{"compound": "the gas-phase dissociative electron attachment e⁻ + WOI2 → WI2 + O⁻", "method": "PBE0-D3(BJ)//ωB97X-D3(BJ)", "remark": "not checked against measurements", "thermodynamic threshold energy at 0 K [eV]": 6.09}
{"compound": "AlMeCl2 adsorbed on Si(100)-(2×1), with one Cl on each dimer atom", "system": "coverage 0.85 per nm², intact", "method": "r2SCAN+rVV10", "remark": "at best metastable, as a reacted form is lower in r2SCAN+rVV10", "shortest Al_ads–Cl_surf bond distance [Å]": 2.69, "largest Δd(Al-Cl) on adsorption [Å]": 0.016, "largest Δd(Al-C) on adsorption [Å]": 0.008, "largest Δd(C-H) on adsorption [Å]": 0.002}
{"compound": "gaseous SnHI3", "system": "name: hydridotriiodotin", "method": "CCSD(T)//ωB97X-D3(BJ)", "remark": "not checked against measurements; probably a little low, as the bonds to iodine come out too short", "vertical electron affinity (VEA) [eV]": 1.03, "anion vertical detachment energy [eV]": 2.81}
{"compound": "aqueous-phase [Zn(NH2OH)2(H2O)4]2+", "system": "octahedral, singlet, ligand bound by 1 O on N and 1 amine N, protonated at O on N and amine N; ligand, in any protonation state: hydroxylamine", "method": "ωB97M-V/SMD//B3LYP-D4 with no outer waters", "remark": "a structure keeps a stray imaginary mode", "IAO charge on Zn [e]": 1.55, "mean IAO partial charge per coordinated NH2OH [e]": 0.08, "⟨q_IAO⟩ of the H₂O ligands [e]": 0.07, "net atomic charge of the most positive H from IAO population analysis [e]": 0.436}
{"compound": "rutile-phase TiO2 doped substitutionally with 1 Al in place of Ti and interstitially with 1 Li per 8 formula units", "system": "lowest arrangement found, stress-free, space group P1", "method": "r2SCAN+rVV10", "remark": "not checked against measurements", "average Ti bond length [Å]": 1.945, "minimum Ti bond distance d_min [Å]": 1.827, "effective CN of Ti atoms": 5.6, "largest deviation of Ti from its ideal lattice site [Å]": 0.22, "average Al bond length [Å]": 1.908, "minimum Al bond distance d_min [Å]": 1.856}
{"compound": "native cobalt oxide, modelled as wurtzite CoO(0001) with 5.7 bridging OH/nm²", "system": "reaction Ru(EtCp)2 → C14H17Ru* + H* (by C-H scission; Ru(EtCp)2 = bis(ethylcyclopentadienyl)ruthenium) at a full inhibitor layer of acetic acid (bound by AcOH + OH* → C2H3O2* + H2O; 5.7 per nm²), 1.40 nm² cell", "method": "r2SCAN+rVV10", "q_Bader of the reacting O atom at the transition state [e]": -1.25, "q_Bader of the reacting Co atom at the transition state [e]": 1.19, "q_Bader of the reacting C atom at the transition state [e]": -0.36, "q_Bader of the reacting H atom at the transition state [e]": 0.44}
{"compound": "t-ZrO2 (P42/nmc)", "system": "clamped to the polar phase's (001) plane at +1% biaxial strain, in its own lowest orientation", "method": "r2SCAN", "remark": "not checked against measurements", "average high-frequency dielectric constant ε_∞": 5.03}
{"compound": "amorphous SiO2 with 4.1 OH per nm²", "system": "reaction Ru(PhEt)(Et-chd) → Ru(PhEt)* + Et-chd (Ru(PhEt)(Et-chd) = (1-ethyl-1,4-cyclohexadiene)(ethylbenzene)ruthenium) at a full inhibitor layer of (dimethylamino)trimethylsilane (bound by SiMe3(NMe2) + H* → SiC3H9* + C2H7N; 2.8 per nm²), less one molecule per cell,, 1.45 nm² cell, gas at 10 Pa", "method": "transition-state theory on r2SCAN+rVV10", "remark": "not checked against measurements; from a constrained structure, not a true saddle; one patch of a glass that a learned potential made; the constraint may raise the top; the slab has a lower form; the top is only rough; with estimated vibrations", "log10 of the pre-exponential factor for the reaction from the adsorbed state in s⁻¹ at 250 °C": 13.1, "log10 k_fwd (k_fwd in s⁻¹, adsorbed reactant) at 250 °C": -17.9}